We ran PET-OMAD-S+D3(BJ) (machine-learned potential) on Cd4SSe2Te (space group Pmm2) (remark: without LO-TO splitting) and found that its highest-frequency Γ mode without LO–TO splitting is 265 cm-1.
When CeO (space group Fm-3m, no. 225) is calculated with r²SCAN (remark: without LO-TO splitting), the highest-frequency Γ mode without LO–TO splitting is 360 cm-1.
When AlNbO4 (space group Cmmm) is calculated with GGA-PBE (remark: without LO-TO splitting), the highest-frequency Γ mode without LO–TO splitting is 799 cm-1.
When CdZnSeTe (space group R3m, no. 160) is calculated with MACE-MPA-0 (machine-learned potential) (remark: without LO-TO splitting), the highest-frequency Γ mode without LO–TO splitting is 163 cm-1.